When bilayer MoSSe in AbA/AbA stacking with the Se planes facing (bottom layer S-Mo-Se, top layer Se-Mo-S, read upward) (biaxial strain ε = -4%, site order: bottom to top, uppercase = anion) is calculated with optB86b-vdW (remark: not checked against measurements; sensitive to the choice of valence shells), the total energy relative to the AbA BcB configuration is 55.93 meV per unit cell and the van der Waals gap (distance between facing atomic planes) is 3.800 Å.
We ran optB86b-vdW on a bilayer of H-MoSTe (Te-Mo-S from the bottom) on MoSe2 in AbA AbA stacking (registry given bottom first, anions in caps, strained to a shared lattice constant a) (remark: not checked against measurements; sensitive to the choice of valence shells) and found that its total energy relative to the AbA BcB configuration is 67.15 meV per unit cell and its van der Waals gap (distance between facing atomic planes) is 3.957 Å.